Computed values

At the HSE06 level, Rb3Sc3HfSe8 [R-3m] shows a calculated energy gap of 2.0 eV.

According to HSE06, Y5SbSe4 [Immm] has a calculated energy gap of 0.0 eV.

At the HSE06 level, La$_3$BC$_3$ [#63] shows a calculated energy gap of 0.2 eV.

At the HSE06 level, the cesium mercury fluoride Cs$_2$HgF$_4$ [#139] shows a calculated energy gap of 3.8 eV.

At the HSE06 level, Cu2MnSnTe3S [Cm] shows a calculated energy gap of 0.9 eV.

At the HSE06 level, Eu3MoO6 [R-3] shows a calculated energy gap of 0.0 eV.

According to HSE06, the barium phosphide Ba$_3$P$_4$ [#43] has a calculated energy gap of 1.1 eV.

At the HSE06 level, RbCdVCl6 [C2] shows a calculated energy gap of 3.1 eV.

At the r2SCAN+rVV10 level, the barium zirconium sulfide Ba$_2$Zr$_3$S$_8$ [#12] shows a calculated energy gap of 1.8 eV.

According to r2SCAN+U, KMn8O16 [P-1] has a calculated energy gap of 0.0 eV.

At the HSE06 level, the cesium potassium cobalt hydride CsK$_2$CoH$_6$ [#148] shows a calculated energy gap of 4.3 eV.

At the HSE06 level, FeGeAsO [Pmc21] shows a calculated energy gap of 0.0 eV.

At the HSE06 level, the cerium niobium vanadium oxide CeNb$_2$VO$_8$ [#65] shows a calculated energy gap of 0.3 eV.

At the HSE06 level, the manganese chromium vanadium selenide Mn$_2$CrVSe$_6$ [#146] shows a calculated energy gap of 0.0 eV.

According to r2SCAN+U, the lead plutonium oxide Pb$_2$PuO$_5$ [#12] has a calculated energy gap of 1.5 eV.

According to HSE06, C$_{18}$H$_{20}$Cl$_6$N$_2$O$_2$Pt [#2] has a calculated energy gap of 3.4 eV.